Relaxed structures from a DFT study of the etch step (*N)2(*NH)Si(OH) + H2O(g) → (*N)(*NH)Si(OH)2 + *NH (H2O breaking the Si-N back bond (to *N)) on amorphous Si3N4 with 4.3 NH2 and 4.3 NH per nm²

They can include metastable forms, forms that only their symmetry keeps from distorting, and reference structures, such as a clean host or a free molecule. Many lattices were held, and may come from another functional. Learned potentials proposed many of the starting structures, and made any amorphous part.

A slab (29 H, 45 N, 2 O and 31 Si atoms), relaxed in r2SCAN+rVV10 with the first 39 atoms held:
107
Lattice="10.7284 0 0 0.5929 10.8538 0 0 0 22.5" pbc="T T F"
H 2.188 4.547 6
H 5.754 2.33 6.18
H 10.494 4.261 6.169
H 3.997 7.335 6.398
H 6.981 8.052 6.418
H 3.483 2.948 6.589
H 6.258 10.457 6.727
H 5.228 4.859 6.786
Si 1.007 4.577 6.898
H 1.956 8.568 7.009
H 10.335 1.802 7.179
N 3.734 6.919 7.282
Si 5.192 1.868 7.478
N 3.711 2.662 7.536
N 8.811 6.255 7.483
H 2.967 10.382 7.474
N 5.474 0.144 7.553
H 8.732 0.884 7.606
H 11.187 8.916 7.608
N 0.959 6.191 7.706
Si 7.428 7.49 7.714
N 8.138 0.096 7.828
Si 4.791 5.75 7.882
Si 2.231 7.385 7.867
N 10.335 8.554 8.019
N 1.193 3.546 8.275
Si 10.277 6.88 8.401
N 3.258 10.443 8.433
Si 10.619 2.415 8.501
N 6.178 6.616 8.522
Si 6.697 0.455 8.707
N 6.376 2.136 8.839
Si 2.889 3.427 8.774
Si 9.291 9.658 8.783
Si 8.696 4.95 8.914
N 7.897 8.588 8.904
N 9.094 3.269 8.985
N 3.942 4.813 9.137
N 2.371 7.853 9.543
Si 2.263 0.791 9.617
N 0.546 1.15 9.567
Si 3.49 9.259 9.628
Si 7.489 3.03 9.845
N 9.792 5.969 9.788
N 7.273 4.745 9.895
N 3.082 2.258 9.987
N 4.983 8.609 9.999
Si 6.642 8.915 10.048
Si 6.433 6.206 10.219
N 7.103 10.53 10.336
N 9.646 10.554 10.296
Si 3.914 5.088 10.822
N 3.431 10.551 10.804
Si 10.518 0.294 10.9
Si 1.966 7.068 11.096
N 7.041 7.589 11.123
N 2.292 5.348 11.256
N 5.017 6.273 11.275
Si 10.039 5.752 11.446
N 7.747 2.478 11.475
Si 8.432 10.35 11.491
Si 3.635 2.433 11.613
N 4.615 3.787 11.64
Si 4.695 7.953 11.622
N 0.977 9.703 11.589
N 10.528 4.125 11.828
N 0.387 7.061 11.75
N 3.029 7.996 12.138
N 4.736 1.256 12.184
N 10.449 1.373 12.279
Si 9.402 2.804 12.307
N 8.996 8.888 12.313
Si 4.374 10.704 12.265
Si 1.464 4.264 12.39
Si 10.656 8.593 12.391
N 8.718 6.035 12.519
Si 6.426 1.736 12.552
N 2.207 2.69 12.562
H 4.833 4.059 12.593
Si 7.962 7.558 12.559
N 5.246 9.272 12.601
Si 2.145 9.382 12.829
N 7.351 0.352 12.878
H 5.663 5.637 12.998
Si 1.25 1.408 13.226
N 2.935 10.845 13.31
H 7.017 5.044 13.368
H 8.863 5.487 13.369
H 5.829 9.131 13.423
O 6.129 5.193 13.743
H 7.954 10.703 13.751
N 8.955 3.312 13.892
N 1.653 4.991 13.934
N 0.855 8.827 13.856
O 6.276 2.534 13.968
H 6.06 3.486 13.997
H 1.414 5.967 14.038
N 7.207 7.827 14.089
H 8.176 2.845 14.344
H 9.758 3.346 14.514
H 6.736 7.055 14.546
H 0.953 8.162 14.611
H 1.393 4.449 14.747
H 7.78 8.34 14.746
N 0.754 1.855 14.82
H 10.692 1.319 15.163
H 1.501 1.786 15.503

A slab (29 H, 45 N, 2 O and 31 Si atoms), relaxed in r2SCAN+rVV10 with the first 39 atoms held:
107
Lattice="10.7284 0 0 0.5929 10.8538 0 0 0 22.5" pbc="T T F"
H 2.188 4.547 6
H 5.754 2.33 6.18
H 10.494 4.261 6.169
H 3.997 7.335 6.398
H 6.981 8.052 6.418
H 3.483 2.948 6.589
H 6.258 10.457 6.727
H 5.228 4.859 6.786
Si 1.007 4.577 6.898
H 1.956 8.568 7.009
H 10.335 1.802 7.179
N 3.734 6.919 7.282
Si 5.192 1.868 7.478
N 3.711 2.662 7.536
N 8.811 6.255 7.483
H 2.967 10.382 7.474
N 5.474 0.144 7.553
H 8.732 0.884 7.606
H 11.187 8.916 7.608
N 0.959 6.191 7.706
Si 7.428 7.49 7.714
N 8.138 0.096 7.828
Si 4.791 5.75 7.882
Si 2.231 7.385 7.867
N 10.335 8.554 8.019
N 1.193 3.546 8.275
Si 10.277 6.88 8.401
N 3.258 10.443 8.433
Si 10.619 2.415 8.501
N 6.178 6.616 8.522
Si 6.697 0.455 8.707
N 6.376 2.136 8.839
Si 2.889 3.427 8.774
Si 9.291 9.658 8.783
Si 8.696 4.95 8.914
N 7.897 8.588 8.904
N 9.094 3.269 8.985
N 3.942 4.813 9.137
N 2.371 7.853 9.543
Si 2.238 0.792 9.618
N 0.52 1.132 9.562
Si 3.468 9.258 9.633
Si 7.532 3.03 9.784
N 9.8 5.951 9.783
N 7.256 4.732 9.865
N 3.07 2.248 10.012
N 4.957 8.626 10.034
Si 6.626 8.908 10.038
Si 6.423 6.192 10.213
N 7.05 10.537 10.338
N 9.604 10.557 10.325
Si 3.944 5.05 10.84
N 3.345 10.539 10.82
Si 10.506 0.26 10.909
Si 1.951 7.042 11.098
N 7.036 7.578 11.079
N 8.088 2.53 11.333
N 2.32 5.324 11.291
N 5.017 6.255 11.258
Si 10.02 5.739 11.442
Si 8.346 10.401 11.507
N 4.653 3.728 11.608
Si 4.667 7.907 11.631
N 0.91 9.65 11.607
Si 3.638 2.411 11.656
N 11.089 7.038 11.742
N 10.568 4.15 11.863
H 7.332 2.559 12.012
N 2.991 7.96 12.163
N 10.535 1.344 12.286
Si 9.552 2.78 12.258
N 8.903 8.895 12.338
Si 4.213 10.61 12.305
N 4.54 1.166 12.397
Si 1.48 4.259 12.423
Si 10.56 8.557 12.385
H 5.187 3.918 12.451
N 8.675 6.013 12.475
Si 7.887 7.525 12.544
N 2.213 2.694 12.615
N 5.204 9.234 12.618
N 7.275 0.357 12.945
Si 2.039 9.295 12.87
Si 1.275 1.377 13.3
H 8.67 5.465 13.324
N 2.83 10.737 13.383
Si 5.871 1.187 13.476
H 5.466 9.098 13.585
H 8.346 10.778 13.73
O 6.214 2.747 13.827
N 8.952 3.027 13.902
N 0.741 8.748 13.872
H 7.188 2.939 13.976
N 1.411 4.891 14.042
H 1.085 5.851 14.093
N 7.132 7.558 14.076
H 9.433 3.802 14.353
H 9.209 2.218 14.468
H 6.619 6.785 14.469
H 2.286 4.832 14.551
H 0.8 8.076 14.623
H 7.121 8.379 14.661
O 5.467 0.337 14.838
N 0.83 1.741 14.917
H 0.914 2.704 15.218
H 4.691 0.66 15.305
H 1.129 1.097 15.634

A slab (29 H, 45 N, 2 O and 31 Si atoms), relaxed in r2SCAN+rVV10 with the first 39 atoms held:
107
Lattice="10.7284 0 0 0.5929 10.8538 0 0 0 22.5" pbc="T T F"
H 2.188 4.547 6
H 5.754 2.33 6.18
H 10.494 4.261 6.169
H 3.997 7.335 6.398
H 6.981 8.052 6.418
H 3.483 2.948 6.589
H 6.258 10.457 6.727
H 5.228 4.859 6.786
Si 1.007 4.577 6.898
H 1.956 8.568 7.009
H 10.335 1.802 7.179
N 3.734 6.919 7.282
Si 5.192 1.868 7.478
N 3.711 2.662 7.536
N 8.811 6.255 7.483
H 2.967 10.382 7.474
N 5.474 0.144 7.553
H 8.732 0.884 7.606
H 11.187 8.916 7.608
N 0.959 6.191 7.706
Si 7.428 7.49 7.714
N 8.138 0.096 7.828
Si 4.791 5.75 7.882
Si 2.231 7.385 7.867
N 10.335 8.554 8.019
N 1.193 3.546 8.275
Si 10.277 6.88 8.401
N 3.258 10.443 8.433
Si 10.619 2.415 8.501
N 6.178 6.616 8.522
Si 6.697 0.455 8.707
N 6.376 2.136 8.839
Si 2.889 3.427 8.774
Si 9.291 9.658 8.783
Si 8.696 4.95 8.914
N 7.897 8.588 8.904
N 9.094 3.269 8.985
N 3.942 4.813 9.137
N 2.371 7.853 9.543
Si 2.261 0.796 9.618
N 0.537 1.138 9.565
Si 3.484 9.263 9.63
Si 7.497 3.029 9.827
N 9.808 5.955 9.791
N 7.274 4.741 9.893
N 3.078 2.264 10
N 4.978 8.634 9.999
Si 6.638 8.915 10.041
Si 6.421 6.201 10.214
N 7.1 10.531 10.344
N 9.64 10.513 10.321
Si 3.917 5.1 10.82
N 3.418 10.56 10.809
Si 10.522 0.261 10.897
Si 1.956 7.075 11.102
N 7.037 7.587 11.094
N 5.002 6.293 11.227
N 2.287 5.348 11.262
N 7.794 2.44 11.432
Si 10.03 5.75 11.459
Si 8.417 10.338 11.517
Si 3.656 2.459 11.624
N 4.639 3.803 11.614
Si 4.693 7.946 11.615
N 0.957 9.676 11.613
N 11.103 7.058 11.767
N 10.517 4.12 11.871
N 3.026 7.995 12.145
N 4.738 1.272 12.227
N 10.48 1.351 12.27
Si 9.428 2.757 12.267
Si 4.374 10.707 12.261
Si 1.47 4.265 12.389
Si 10.622 8.579 12.433
N 8.94 8.862 12.393
Si 6.434 1.773 12.512
H 4.983 4.111 12.521
N 8.726 6.035 12.524
N 2.222 2.701 12.576
Si 7.887 7.508 12.56
N 5.262 9.282 12.583
Si 2.137 9.368 12.842
N 7.375 0.401 12.905
Si 1.271 1.404 13.226
H 8.522 5.327 13.218
N 2.938 10.835 13.314
H 5.712 9.096 13.476
H 7.785 10.663 13.705
O 6.251 2.833 13.758
N 8.927 3.118 13.911
H 7.111 3.279 13.937
N 0.85 8.823 13.881
N 1.68 5.002 13.951
H 1.339 5.954 14.031
N 6.954 7.577 14.014
H 6.251 6.85 14.161
H 3.708 5.202 14.314
H 8.679 2.265 14.408
H 9.706 3.518 14.428
H 4.981 4.351 14.549
O 4.675 5.265 14.458
H 1.353 4.445 14.734
H 0.943 8.184 14.658
N 0.793 1.869 14.825
H 7.493 7.683 14.864
H 10.791 1.281 15.214
H 1.576 1.838 15.471

A slab (29 H, 45 N, 2 O and 31 Si atoms), relaxed in r2SCAN+rVV10 with the first 39 atoms held:
107
Lattice="10.7284 0 0 0.5929 10.8538 0 0 0 22.5" pbc="T T F"
H 2.188 4.547 6
H 5.754 2.33 6.18
H 10.494 4.261 6.169
H 3.997 7.335 6.398
H 6.981 8.052 6.418
H 3.483 2.948 6.589
H 6.258 10.457 6.727
H 5.228 4.859 6.786
Si 1.007 4.577 6.898
H 1.956 8.568 7.009
H 10.335 1.802 7.179
N 3.734 6.919 7.282
Si 5.192 1.868 7.478
N 3.711 2.662 7.536
N 8.811 6.255 7.483
H 2.967 10.382 7.474
N 5.474 0.144 7.553
H 8.732 0.884 7.606
H 11.187 8.916 7.608
N 0.959 6.191 7.706
Si 7.428 7.49 7.714
N 8.138 0.096 7.828
Si 4.791 5.75 7.882
Si 2.231 7.385 7.867
N 10.335 8.554 8.019
N 1.193 3.546 8.275
Si 10.277 6.88 8.401
N 3.258 10.443 8.433
Si 10.619 2.415 8.501
N 6.178 6.616 8.522
Si 6.697 0.455 8.707
N 6.376 2.136 8.839
Si 2.889 3.427 8.774
Si 9.291 9.658 8.783
Si 8.696 4.95 8.914
N 7.897 8.588 8.904
N 9.094 3.269 8.985
N 3.942 4.813 9.137
N 2.371 7.853 9.543
Si 2.262 0.796 9.618
N 0.537 1.138 9.564
Si 3.485 9.262 9.63
Si 7.498 3.03 9.827
N 9.808 5.955 9.791
N 7.274 4.741 9.893
N 3.079 2.264 10
N 4.979 8.633 10
Si 6.638 8.916 10.041
Si 6.421 6.201 10.214
N 7.1 10.531 10.344
N 9.64 10.513 10.321
Si 3.917 5.1 10.82
N 3.419 10.56 10.809
Si 10.522 0.261 10.897
Si 1.956 7.075 11.102
N 7.038 7.587 11.094
N 5.003 6.293 11.227
N 2.287 5.348 11.263
N 7.794 2.44 11.432
Si 10.03 5.75 11.459
Si 8.416 10.338 11.518
Si 3.656 2.458 11.625
N 4.638 3.803 11.615
Si 4.694 7.946 11.616
N 0.956 9.676 11.613
N 11.103 7.058 11.768
N 10.517 4.121 11.872
N 3.027 7.995 12.145
N 4.739 1.272 12.227
N 10.479 1.352 12.27
Si 9.427 2.758 12.267
Si 4.374 10.707 12.261
Si 1.47 4.264 12.39
Si 10.622 8.579 12.434
N 8.94 8.863 12.394
Si 6.435 1.774 12.511
H 4.986 4.11 12.521
N 8.726 6.034 12.524
N 2.222 2.7 12.577
Si 7.888 7.507 12.559
N 5.263 9.282 12.583
Si 2.137 9.369 12.842
N 7.375 0.403 12.906
Si 1.271 1.404 13.227
H 8.518 5.323 13.213
N 2.938 10.835 13.313
H 5.716 9.098 13.475
H 7.785 10.663 13.706
O 6.25 2.835 13.756
N 8.925 3.12 13.91
H 7.11 3.284 13.934
N 0.851 8.823 13.881
N 1.68 5.001 13.952
H 1.34 5.953 14.034
N 6.953 7.573 14.013
H 6.242 6.852 14.152
H 3.699 5.204 14.308
H 8.673 2.268 14.406
H 9.702 3.519 14.429
H 4.971 4.354 14.543
O 4.665 5.268 14.459
H 1.353 4.443 14.735
H 0.946 8.182 14.656
N 0.788 1.867 14.824
H 7.493 7.661 14.865
H 10.783 1.282 15.21
H 1.567 1.839 15.475

A slab (29 H, 45 N, 2 O and 31 Si atoms), relaxed in r2SCAN+rVV10 with the first 39 atoms held:
107
Lattice="10.7284 0 0 0.5929 10.8538 0 0 0 22.5" pbc="T T F"
H 2.188 4.547 6
H 5.754 2.33 6.18
H 10.494 4.261 6.169
H 3.997 7.335 6.398
H 6.981 8.052 6.418
H 3.483 2.948 6.589
H 6.258 10.457 6.727
H 5.228 4.859 6.786
Si 1.007 4.577 6.898
H 1.956 8.568 7.009
H 10.335 1.802 7.179
N 3.734 6.919 7.282
Si 5.192 1.868 7.478
N 3.711 2.662 7.536
N 8.811 6.255 7.483
H 2.967 10.382 7.474
N 5.474 0.144 7.553
H 8.732 0.884 7.606
H 11.187 8.916 7.608
N 0.959 6.191 7.706
Si 7.428 7.49 7.714
N 8.138 0.096 7.828
Si 4.791 5.75 7.882
Si 2.231 7.385 7.867
N 10.335 8.554 8.019
N 1.193 3.546 8.275
Si 10.277 6.88 8.401
N 3.258 10.443 8.433
Si 10.619 2.415 8.501
N 6.178 6.616 8.522
Si 6.697 0.455 8.707
N 6.376 2.136 8.839
Si 2.889 3.427 8.774
Si 9.291 9.658 8.783
Si 8.696 4.95 8.914
N 7.897 8.588 8.904
N 9.094 3.269 8.985
N 3.942 4.813 9.137
N 2.371 7.853 9.543
Si 2.262 0.796 9.618
N 0.538 1.138 9.564
Si 3.485 9.262 9.63
Si 7.497 3.03 9.827
N 9.808 5.955 9.791
N 7.274 4.741 9.892
N 3.079 2.265 10
N 4.979 8.633 9.999
Si 6.638 8.916 10.041
Si 6.421 6.202 10.214
N 7.1 10.531 10.344
N 9.64 10.513 10.321
Si 3.917 5.1 10.82
N 3.42 10.56 10.809
Si 10.523 0.261 10.897
Si 1.957 7.075 11.102
N 7.038 7.587 11.094
N 5.003 6.294 11.226
N 2.288 5.348 11.263
N 7.794 2.44 11.432
Si 10.031 5.749 11.459
Si 8.417 10.338 11.518
Si 3.657 2.459 11.625
N 4.641 3.803 11.613
Si 4.694 7.946 11.616
N 0.957 9.676 11.612
N 11.103 7.057 11.768
N 10.518 4.12 11.872
N 3.027 7.995 12.145
N 4.74 1.273 12.227
N 10.481 1.351 12.27
Si 9.428 2.756 12.268
Si 4.375 10.708 12.261
Si 1.471 4.265 12.39
Si 10.622 8.579 12.434
N 8.94 8.862 12.394
Si 6.436 1.773 12.513
H 4.998 4.107 12.516
N 8.725 6.033 12.523
N 2.223 2.702 12.577
Si 7.887 7.507 12.56
N 5.263 9.282 12.583
Si 2.138 9.369 12.841
N 7.377 0.402 12.907
Si 1.272 1.405 13.227
H 8.524 5.327 13.219
N 2.938 10.836 13.313
H 5.716 9.094 13.474
H 7.787 10.662 13.706
O 6.252 2.835 13.757
N 8.926 3.112 13.912
H 7.116 3.274 13.94
N 0.851 8.824 13.881
N 1.679 5.005 13.952
H 1.328 5.954 14.03
N 6.951 7.571 14.011
H 6.25 6.842 14.155
H 3.716 5.214 14.305
H 8.686 2.254 14.404
H 9.702 3.515 14.431
H 4.976 4.345 14.534
O 4.682 5.263 14.457
H 1.353 4.448 14.736
H 0.945 8.187 14.658
N 0.793 1.873 14.824
H 7.483 7.684 14.865
H 0.069 1.281 15.219
H 1.575 1.861 15.471

A slab (29 H, 45 N, 2 O and 31 Si atoms), relaxed in r2SCAN+rVV10 with the first 39 atoms held:
107
Lattice="10.7284 0 0 0.5929 10.8538 0 0 0 22.5" pbc="T T F"
H 2.188 4.547 6
H 5.754 2.33 6.18
H 10.494 4.261 6.169
H 3.997 7.335 6.398
H 6.981 8.052 6.418
H 3.483 2.948 6.589
H 6.258 10.457 6.727
H 5.228 4.859 6.786
Si 1.007 4.577 6.898
H 1.956 8.568 7.009
H 10.335 1.802 7.179
N 3.734 6.919 7.282
Si 5.192 1.868 7.478
N 3.711 2.662 7.536
N 8.811 6.255 7.483
H 2.967 10.382 7.474
N 5.474 0.144 7.553
H 8.732 0.884 7.606
H 11.187 8.916 7.608
N 0.959 6.191 7.706
Si 7.428 7.49 7.714
N 8.138 0.096 7.828
Si 4.791 5.75 7.882
Si 2.231 7.385 7.867
N 10.335 8.554 8.019
N 1.193 3.546 8.275
Si 10.277 6.88 8.401
N 3.258 10.443 8.433
Si 10.619 2.415 8.501
N 6.178 6.616 8.522
Si 6.697 0.455 8.707
N 6.376 2.136 8.839
Si 2.889 3.427 8.774
Si 9.291 9.658 8.783
Si 8.696 4.95 8.914
N 7.897 8.588 8.904
N 9.094 3.269 8.985
N 3.942 4.813 9.137
N 2.371 7.853 9.543
Si 2.238 0.79 9.62
N 0.519 1.136 9.569
Si 3.471 9.256 9.631
Si 7.531 3.031 9.78
N 9.806 5.937 9.784
N 7.255 4.731 9.865
N 3.068 2.248 10.012
N 4.96 8.624 10.034
Si 6.629 8.907 10.042
Si 6.424 6.192 10.214
N 7.05 10.539 10.339
N 9.601 10.557 10.327
Si 3.94 5.058 10.838
N 3.348 10.536 10.817
Si 10.5 0.262 10.91
Si 1.945 7.054 11.091
N 7.046 7.574 11.077
N 8.081 2.526 11.332
N 2.317 5.339 11.291
N 5.017 6.259 11.256
Si 10.031 5.742 11.452
Si 8.343 10.412 11.511
N 4.643 3.735 11.609
Si 4.667 7.908 11.633
N 0.91 9.666 11.618
Si 3.634 2.415 11.654
N 11.078 7.065 11.702
N 10.58 4.151 11.905
H 7.321 2.603 12.002
N 2.989 7.961 12.168
N 10.515 1.341 12.295
Si 9.544 2.792 12.26
Si 4.215 10.608 12.301
N 4.537 1.168 12.39
Si 1.506 4.289 12.448
Si 10.559 8.563 12.382
N 8.895 8.908 12.353
H 5.154 3.931 12.463
N 8.688 6.019 12.488
Si 7.889 7.524 12.545
N 2.212 2.692 12.616
N 5.208 9.236 12.614
Si 2.036 9.297 12.878
N 7.279 0.377 12.957
Si 1.265 1.387 13.265
H 8.711 5.467 13.336
N 2.831 10.746 13.376
Si 5.862 1.203 13.47
H 5.484 9.077 13.575
H 8.26 10.702 13.733
O 6.158 2.774 13.819
N 8.89 3.041 13.884
N 0.745 8.722 13.875
H 7.109 3.038 13.957
N 1.563 5.099 13.972
H 2.216 5.869 14.044
N 7.055 7.558 14.048
H 8.819 2.134 14.339
H 9.547 3.564 14.458
H 6.81 6.7 14.519
H 0.831 7.936 14.508
H 7.221 8.305 14.705
O 5.479 0.356 14.84
H 1.587 4.526 14.804
N 0.802 1.884 14.86
H 4.68 0.64 15.293
H 0.167 1.244 15.326
H 1.604 2.003 15.47

A slab (29 H, 45 N, 2 O and 31 Si atoms), relaxed in r2SCAN+rVV10 with the first 39 atoms held:
107
Lattice="10.7284 0 0 0.5929 10.8538 0 0 0 22.5" pbc="T T F"
H 2.188 4.547 6
H 5.754 2.33 6.18
H 10.494 4.261 6.169
H 3.997 7.335 6.398
H 6.981 8.052 6.418
H 3.483 2.948 6.589
H 6.258 10.457 6.727
H 5.228 4.859 6.786
Si 1.007 4.577 6.898
H 1.956 8.568 7.009
H 10.335 1.802 7.179
N 3.734 6.919 7.282
Si 5.192 1.868 7.478
N 3.711 2.662 7.536
N 8.811 6.255 7.483
H 2.967 10.382 7.474
N 5.474 0.144 7.553
H 8.732 0.884 7.606
H 11.187 8.916 7.608
N 0.959 6.191 7.706
Si 7.428 7.49 7.714
N 8.138 0.096 7.828
Si 4.791 5.75 7.882
Si 2.231 7.385 7.867
N 10.335 8.554 8.019
N 1.193 3.546 8.275
Si 10.277 6.88 8.401
N 3.258 10.443 8.433
Si 10.619 2.415 8.501
N 6.178 6.616 8.522
Si 6.697 0.455 8.707
N 6.376 2.136 8.839
Si 2.889 3.427 8.774
Si 9.291 9.658 8.783
Si 8.696 4.95 8.914
N 7.897 8.588 8.904
N 9.094 3.269 8.985
N 3.942 4.813 9.137
N 2.371 7.853 9.543
Si 2.214 0.782 9.617
N 0.5 1.138 9.578
Si 3.463 9.254 9.629
Si 7.551 3.02 9.779
N 9.801 5.939 9.779
N 7.248 4.724 9.866
N 3.058 2.238 10.004
N 4.954 8.631 10.036
Si 6.621 8.901 10.034
Si 6.433 6.201 10.208
N 7.037 10.531 10.337
N 9.586 10.548 10.337
N 3.313 10.526 10.812
Si 10.472 0.286 10.935
Si 3.933 5.066 10.85
Si 1.945 7.061 11.097
N 7.045 7.58 11.078
N 5.02 6.262 11.23
N 8.101 2.538 11.322
N 2.329 5.343 11.316
Si 10.032 5.753 11.449
H 5.561 3.616 11.497
Si 8.324 10.362 11.51
Si 4.667 7.906 11.633
N 0.888 9.69 11.647
Si 3.597 2.403 11.652
N 4.585 3.761 11.74
N 11.072 7.084 11.672
H 7.514 1.97 11.927
N 10.598 4.155 11.854
N 2.987 7.971 12.165
N 4.52 1.143 12.332
N 10.485 1.367 12.322
Si 9.527 2.847 12.294
Si 4.182 10.592 12.286
Si 1.485 4.297 12.45
Si 10.55 8.562 12.39
N 8.881 8.901 12.373
N 8.707 6.023 12.496
N 2.2 2.697 12.615
Si 7.879 7.503 12.56
N 5.202 9.236 12.618
N 7.235 0.434 12.895
Si 2.019 9.298 12.892
H 8.657 5.333 13.248
Si 1.242 1.396 13.274
N 2.817 10.753 13.381
Si 5.777 1.132 13.483
H 5.49 3.338 13.527
H 5.382 9.065 13.6
H 7.871 0.247 13.669
N 8.885 3.271 13.834
N 0.741 8.688 13.883
O 5.984 2.666 14.031
N 1.51 5.119 13.965
N 6.999 7.513 14.038
H 7.936 3.016 14.081
H 2.342 5.664 14.154
H 0.846 7.869 14.47
H 9.518 3.202 14.62
H 6.981 6.661 14.58
H 7.102 8.315 14.645
O 5.436 0.204 14.803
H 1.258 4.572 14.778
N 0.755 1.908 14.855
H 0.071 1.297 15.289
H 4.766 0.565 15.39
H 1.525 2.023 15.504
